| Formula | Symmetry | System | Method | μ_e from full e–ph matrix elements [cm2/V·s] |
|---|---|---|---|---|
| InSiTe3 | P-31m, trigonal | carriers: electrons | full matrix elements in PBEsol, on HSE06's bands | 120 |
| Sr3Si2As4 | C2/c | carriers: electrons | full matrix elements in PBEsol, on HSE06's bands | 87 |